Simulation summary

amorphous GaZnO_x (Ga/Zn = 1/1), Ga atom (neighbours O at 1.83, 1.85, 1.93, 1.99 and 2.18 Å; nearest metal Zn at 2.94 Å; 4.87 Å from the defect) at an O vacancy holding one H (charge 0; as H on metal; the missing O was bonded to 3 Ga; nearest metals Ga at 1.9 Å, Ga at 2.0 Å, Ga at 2.4 Å, Zn at 2.9 Å and Zn at 3.4 Å); DFT (r2SCAN) (remark: not checked against measurements; a learned potential made the glass; it may ionize in a larger cell; this method's Ga and In couplings were 30 to 70% too small in two measured radicals; the isotropic part lacks core polarization; this form is never the stable one in HSE06); ⁶⁹Ga isotropic hyperfine coupling constant: 90.6 MHz; principal ⁶⁹Ga hyperfine coupling constant of smallest magnitude: 89.7 MHz; intermediate-magnitude principal value of the ⁶⁹Ga hyperfine tensor: 90.0 MHz; principal ⁶⁹Ga hyperfine coupling constant of largest magnitude: 92.0 MHz
GaP (F-43m) with Si on 1.56% of the P sites (3.9×10²⁰ cm⁻³), periodic array of neutral dopants, at the undoped r2SCAN lattice, no spin-orbit coupling; LAK on r²SCAN geometries (remark: the same calculation in HSE06 missed its lab check); theoretical bandgap shift of the undoped host with the same number of holes and a uniform compensating background: 0.011 eV; optical mass m_opt with the acceptors replaced by host atoms and jellium at the same hole count: 0.474 m0; unscreened plasma frequency ħω_p (undoped host, same hole density, compensating jellium): 1.06 eV
protolytic elimination of HCl from WO2Cl2 + H2O2 to form WO2(OOH)Cl in the gas phase; ωB97M-V//ωB97X-D3(BJ); κ_Eckart (highest TS, 100 °C): 1.4; κ_Eckart (highest TS, 200 °C): 1.2; κ_Eckart (highest TS, 300 °C): 1.2; κ_Eckart (highest TS, 400 °C): 1.1
amorphous InGaO_x (In/Ga = 2/1), Ga atom (bonded to 4 O; 3.19 Å from the defect) at interstitial H (charge -1; as H on metal; nearest metals In at 1.8 Å, In at 2.0 Å, In at 2.1 Å, Ga at 3.2 Å and In at 3.5 Å); HSE06 on r²SCAN geometries (remark: such values missed their lab check; a learned potential made the glass; usually not the lowest form at this charge); ⁷¹Ga QCC (C_Q): 7.6 MHz